When the band of the O-H stretch of weakly hydrogen-bonded OH bonded to Si (one mode per cell) at the reacting site after the step O-Hf(OMe)3* + H2S → O-Hf(OMe)2(SH)* + MeOH (earlier: Hf(OMe)4 monomer binds at O-H and loses OMe as MeOH) on α-cristobalite SiO2(101) with 4.9 single silanols per nm² (1.6 nm² cell) is calculated with PBEsol (remark: the product may have lower forms), the ⟨d⟩ of the stretching bonds is 0.988 Å.
We ran r2SCAN+rVV10 on the band of the C-C stretch of CH bonded to two C and Ru (mixed with the bend of CH bonded to two C and two Ru; the 2nd highest in wavenumber of 4 such; one mode per cell) at the reacting site after the step RuCp2 → C10H9Ru* + H* (RuCp2 dissociates at a C-H bond of a ring) on adsorbate-free Ru(0001) (A_cell = 1.0 nm²) (remark: the product may have lower forms) and found that its ⟨d⟩ of the stretching bonds is 1.433 Å, its interatomic force constant along the bond axis, from the Cartesian Hessian is 26.3 eV/Å² and its contribution of the assigned motion to the band is 46 %.
When the band of the Si-N stretch of NH2 bonded to Si (mixed with the motion of the slab's own bonds; 6 modes per cell) at the reacting site after the step N-H* + MoF6 → N-MoF5* + HF on β-Si₃N₄(0001) (NH₂: 6.0 nm⁻², NH: 6.0 nm⁻²) (A_cell = 1.5 nm²) is calculated with r2SCAN+rVV10 (remark: other bonds also changed, which the equation doesn't show; the product may have lower forms), the ⟨d⟩ of the stretching bonds is 1.713 Å, the interatomic force constant along the bond axis, from the Cartesian Hessian is 22.0 eV/Å² and the contribution of the assigned motion to the band is 74 %.
We ran r2SCAN+rVV10 on the band of the Si-N stretch of N bonded to two C, Hf and Si (one mode per cell) at the reacting site after the step HfCp(NMe2)3 → Hf(C5H5)(NMe2)2* + NMe2* on clean Si(100)-p(2×2) with buckled dimers (A_cell = 1.2 nm²) (remark: the product may have lower forms) and found that its ⟨d⟩ of the stretching bonds is 1.869 Å, its interatomic force constant along the bond axis, from the Cartesian Hessian is 8.5 eV/Å² and its contribution of the assigned motion to the band is 54 %.